formula, space group, case, method, remark, computed band gap [eV], expt.
lutetium tantalate (LuTaO4), P2/c, -, DFT-HSE06, -, 6.06, -
NaCaYF6, P3, -, HISS, -, 11.11, -
LuScZnIn, I4/mmm, +3% (110) biaxial strain, HISS+SOC, -, 0.00, -
Nb4AsP3, C2, "+1.5% biaxial strain in the (001) plane, other dimensions held", HSE12s, -, 0.00, -
zinc silicate (Zn2SiO4), I-42m, at p = 3 GPa, TASK, -, 4.61, "Zn2SiO4 (willemite, R-3) at ambient pressure: band gap 5.4 eV"
CsRbH4P2, Pm, -, DFT (LDA), -, 1.87, -
ordered Hf0.25Zr0.75P, Pm-3m, -, DFT-HSE06, -, 0.00, -
CdAlPSe, R3m, -, WC, -, 1.28, -
Ga2CrN3, C2/m, -, PBE0, doubtful, 2.97, -
CsBaBr3, R-3c, -, DFT-PBEsol, -, 4.33, -
CaCd2ZnSe4, R3m, -, DFT-HSE06, -, 1.77, -
Sc2GeSb2Te7, P-3m1, +1% biaxial strain in the (0001) plane, r2SCAN+rVV10, -, 0.44, -
Ti4C5, I4/m, same cell size and shape as Ti4O5, DFT-r2SCAN, -, 0.00, -
Cs4Pt2S2TeSe, Cm, at p = 8 GPa, DFT-HSE06, -, 2.01, -
LaIr, Cmcm, -, r2SCAN+rVV10, -, 0.00, -
delafossite copper indium oxide, -, shear strain of +1.2% between the [11-20] and [1-100] directions, HISS, -, 2.67, -